Simulation summary

| compound | space group | system | functional | remark | result |
|---|---|---|---|---|---|
| nickel monoaluminide (NiAl) | Pm3̄m | isolated 4.05 nm thick (110) slab, 20 atomic layers | PBEsol on rescaled r²SCAN geometries | - | density of states at the Fermi level 0.418 states/(eV atom) |
| ruthenium aluminide (RuAl) | Pm3̄m | freestanding [100]-oriented nanowire, 1.17 nm in diameter,, 24 atoms per repeat, as Al12Ru12 | PBEsol + non-self-consistent spin-orbit coupling on rescaled r²SCAN geometries | functionals differ widely on its moments | density of states at the Fermi level 1.11 states/(eV atom) |
| metallic rhodium (Rh) | Fm3̄m | isolated 0.66 nm thick (111) slab, 3 atomic layers | PBEsol + non-self-consistent spin-orbit coupling on rescaled r²SCAN geometries | - | density of states at the Fermi level 1.54 states/(eV atom) |
| titanium mononitride (TiN) | Fm3̄m | random substitution of titanium by silicon, 12.0 per 100 lattice sites, or 24% of the Ti sites | r²SCAN on PBEsol geometries | - | density of states at the Fermi level 0.35 states/(eV atom) |
| tungsten carbide (WC) | P6̄m2 | random substitution of carbon by hydrogen, 11.8 per 100 lattice sites, or 24% of the C sites | LDA on PBEsol geometries | not fully relaxed | density of states at the Fermi level 0.35 states/(eV atom) |
| amorphous TiSi2 | - | melt-quenched | LDA on PBEsol geometries | a learned potential made the glass | density of states at the Fermi level 0.51 states/(eV atom); energy above the Fddd crystal 0.284 eV/atom |
| Al₈Mo₃ | C2/m | random distribution of molybdenum vacancies, 6.1 per 100 lattice sites, or 22% of the Mo sites | r²SCAN on PBEsol geometries | - | density of states at the Fermi level 0.23 states/(eV atom) |
| tantalum metal (Ta) | Im3̄m | random substitution of tantalum by phosphorus, 6.0 per 100 lattice sites | LDA on PBEsol geometries | - | density of states at the Fermi level 1.0 states/(eV atom) |
| zirconium monosilicide (ZrSi) | Cmcm | random distribution of silicon vacancies, 6.2 per 100 lattice sites, or 12% of the Si sites | r²SCAN on PBEsol geometries | - | density of states at the Fermi level 0.50 states/(eV atom) |
| CoAl | Pm-3m | free-standing 1.2 nm thick (110) film, 6 atomic layers, with 8.9 N atoms/nm² adsorbed in an ordered layer on the top face | r²SCAN on rescaled PBEsol geometries | - | density of states at the Fermi energy per conductor atom 0.379 states/(eV atom) |
| CoSi2 | Fm-3m | randomly placed interstitial O atoms, 5.8 per 100 lattice sites | LDA on PBEsol geometries | not fully relaxed | density of states at the Fermi level 0.27 states/(eV atom) |
| dinickel silicide (Ni₂Si) | Pnma | isolated 0.7 nm thick (001) slab, 12 atomic layers, both faces Ni-terminated and cut 0.64 Å above the next Si layer | r2SCAN | - | density of states at the Fermi level 0.450 states/(eV atom) |
| nickel monosilicide (NiSi) | Pnma | freestanding [010]-oriented nanowire, 1.65 nm in diameter,, 60 atoms per repeat, as Ni30Si30 | PBEsol on rescaled r²SCAN geometries | partly reconstructed from the ideal cut | density of states at the Fermi level 0.418 states/(eV atom) |
| NbAs | I41md | free-standing 2.36 nm thick (001) film, 16 atomic layers, unlike faces with the top one Nb-terminated | r2SCAN | magnetic here, unlike the bulk, perhaps spuriously | density of states at the Fermi level 0.218 states/(eV atom) |
| TaAs | I41md | free-standing 0.95 nm diameter [110] nanowire, 20 atoms per repeat, as Ta10As10 | RPBE on rescaled r²SCAN geometries | partly reconstructed from the ideal cut | electronic DOS per atom at the Fermi energy (smearing applied, Fermi energy in the bandgap) 0.478 states/(eV atom) |
| amorphous Mo48Si12C40 | - | melt-quenched | LDA on PBEsol geometries | some light atoms bonded to each other; a learned potential made the glass | density of states at the Fermi level 0.46 states/(eV atom) |